{"formula": "ordered Zr1.5Ti0.5Ni", "sg": "Fmm2", "xc": "DFT (PBE)", "G [GPa]": 25, "Young's modulus of elasticity [GPa]": 69}
{"formula": "manganese(II) iodide", "sg": "P42/nmc", "xc": "r²SCAN+rVV10", "net magnetization [Bohr magnetons per atom]": 0.0}
{"formula": "thallium gallium telluride", "sg": "I4/mcm", "xc": "HSEsol", "E_form [eV atom⁻¹]": -0.4}
{"formula": "Sc2Pb", "sg": "Pnma", "xc": "a learned potential, on a structure that the potential relaxed and DFT didn't", "volume after relaxation with a machine-learning interatomic potential instead of DFT [Å3/atom]": 23.21, "ΔEf with both energy and relaxation from an ML potential instead of DFT [eV atom⁻¹]": -0.474, "machine-learned force field energy above the hull of competing phases (MLFF-optimised geometry, not optimised by DFT) [meV/atom]": 45}
{"formula": "lanthanum oxyfluoride", "sg": "P4/nmm", "measured": "LaOF (CaF2 type, Fm-3m): density = 6 g/cm³ (X-ray density from lattice constants, X-ray diffraction)", "xc": "r2SCAN meta-GGA", "crystal density [g/cc]": 5.97, "E_compound − E_competing phases [meV/atom]": 33, "cohesive energy [eV atom⁻¹]": 6.68}
{"formula": "GdMgPd2", "sg": "Fm-3m", "xc": "r2SCAN meta-GGA", "G [GPa]": 19, "Young's modulus of elasticity [GPa]": 55}
{"formula": "Ag2HgS2", "sg": "P21/c", "xc": "HSE06 hybrid DFT", "calculated lowest direct bandgap [eV]": 1.68}
{"formula": "C5H9O3NS", "sg": "P1", "xc": "r²SCAN+D4", "E_form [eV atom⁻¹]": -0.5}
{"formula": "BaCu2O4", "sg": "Cmmm", "xc": "r2SCAN meta-GGA", "crystal density [g/cc]": 4.98, "E_compound − E_competing phases [meV/atom]": -69, "cohesive energy [eV atom⁻¹]": 4.47}
{"formula": "magnesium fluoride", "sg": "R-3", "measured": "MgF2 (P42/mnm): density = 3.18 g/cm³ (Irtran-1)", "xc": "r²SCAN+U", "crystal density [g/cc]": 1.96}
{"formula": "Ni7O8", "sg": "Fm-3m", "case": "u: 7.0, double counting: fixed, kelvin: 1200", "xc": "PBEsol+DMFT at 1200 K with U = 7 eV and a fixed double counting", "magnetic-ion contribution to the states at the poorer edge of the DMFT gap (0 if there is no gap or a wide band sets it) [%]": 5}
{"formula": "KCaNi2H6", "sg": "Fm-3m", "xc": "r2SCAN meta-GGA", "atomic volume [Å3/atom]": 9}
{"formula": "Mn7O8", "sg": "Fm-3m", "case": "element: Mn", "xc": "PBEsol+U+V (U and V by linear response)", "Eg (PBEsol+U+V) [eV]": 1.49}
{"formula": "rubidium hexafluorohafnate", "sg": "Fm-3m", "xc": "r²SCAN+rVV10", "calculated lowest direct bandgap [eV]": 8.22}
{"formula": "BaInGa", "sg": "P63mc", "xc": "r2SCAN meta-GGA", "G [GPa]": 23, "Young's modulus of elasticity [GPa]": 56}
{"formula": "Tl2Pt3S4", "sg": "Immm", "xc": "HSE06 hybrid DFT", "calculated lowest direct bandgap [eV]": 1.60}
{"formula": "Cs2AgYF6", "sg": "Fm-3m", "xc": "HSE06 hybrid DFT", "calculated E_gap [eV]": 5.4}
{"formula": "ReGaSi", "sg": "P4/mmm", "xc": "r2SCAN meta-GGA", "E_form [eV atom⁻¹]": -0.2}
{"formula": "Ra2BaBr6", "sg": "P-62m", "xc": "HSE06 hybrid DFT", "calculated E_gap [eV]": 4.9}
{"formula": "MgBe2H6", "sg": "Ibam", "case": "compare: mixture", "xc": "DFT (PBE)", "DFT-PBE atomic volume [Å3/atom]": 9.79, "formation energy ΔEf at the Perdew–Burke–Ernzerhof level [eV atom⁻¹]": -0.082}
{"formula": "K2NaIrO6", "sg": "Fm-3m", "xc": "r2SCAN meta-GGA", "crystal density [g/cc]": 4.56, "cohesive energy [eV atom⁻¹]": 3.82}
{"formula": "Cs2Pt", "sg": "P63/mmc", "xc": "PBE0", "atomic volume [Å3/atom]": 40}
{"formula": "PbCdF6", "sg": "R-3", "xc": "r²SCAN+rVV10", "atomic volume [Å3/atom]": 12}
{"formula": "Sc3TcPt2Sb3", "sg": "Imm2", "xc": "r²SCAN+rVV10", "crystal density [g/cc]": 8.56, "cohesive energy [eV atom⁻¹]": 5.36, "total density of states (TDOS) at EF [per eV per atom]": 0.723}
{"formula": "B2 RhZn", "xc": "r²SCAN+rVV10", "net magnetization [Bohr magnetons per atom]": 0.0}
{"formula": "MnFe2Sb2O10", "sg": "C2", "xc": "r²SCAN+U", "remark": "the magnetic order is undecided", "largest atom-resolved magnetic moment [μB]": 4.01, "magnetisation μ0M [T]": 0.00, "FM stabilisation energy against the most favourable competing order [meV per magnetic atom]": -58.7}
{"formula": "VO2(B)", "sg": "C2/m", "xc": "r²SCAN+U", "largest atom-resolved magnetic moment [μB]": 1.06, "magnetisation μ0M [T]": 0.34, "spin polarization ratio at the Fermi energy (absolute value) [%]": 100, "FM stabilisation energy against the most favourable competing order [meV per magnetic atom]": 6}
{"formula": "CeZn6Al3", "sg": "Cmcm", "xc": "r2SCAN meta-GGA", "crystal density [g/cc]": 6.01, "E_compound − E_competing phases [meV/atom]": 81, "cohesive energy [eV atom⁻¹]": 2.53, "total density of states (TDOS) at EF [per eV per atom]": 0.34}
{"formula": "h-MnScO3", "xc": "HSE06 hybrid DFT", "calculated E_gap [eV]": 2.8}
{"formula": "NaW2O6", "sg": "P-4m2", "xc": "r2SCAN meta-GGA", "E_form [eV atom⁻¹]": -2.2}
{"formula": "Bi3ThO4F5", "sg": "P21/m", "xc": "HSE06 hybrid DFT", "calculated E_gap [eV]": 4.7}
{"formula": "CaV4O5", "sg": "I4/m", "xc": "r2SCAN meta-GGA", "atomic volume [Å3/atom]": 11}